When a Ga atom (bonded to 4 O; 3.05 Å from the defect) at an O vacancy holding one H (charge +1; as H on metal; the missing O was bonded to 3 Ga; nearest metals Ga at 1.8 Å, Ga at 2.0 Å, Ga at 2.1 Å, Ga at 3.1 Å and Ga at 3.6 Å) in amorphous In-Ga oxide (In:Ga = 1:5) is calculated with LAK on r²SCAN geometries (remark: such values missed their lab check; a learned potential made the glass), the ⁷¹Ga C_Q is -14.6 MHz.
When a Ga atom (bonded to 4 O; 3.98 Å from the defect) at interstitial H (charge +1; as a hydroxyl; nearest metals Ga at 2.3 Å, Ga at 2.8 Å, Ga at 2.9 Å, Zn at 2.9 Å and Ga at 3.1 Å) in amorphous Ga-Zn oxide (Ga:Zn = 5:1) is calculated with r2SCAN meta-GGA (remark: such values missed their lab check; a learned potential made the glass), the ⁷¹Ga C_Q is 30.2 MHz and the asymmetry parameter η of the electric field gradient tensor is 0.28.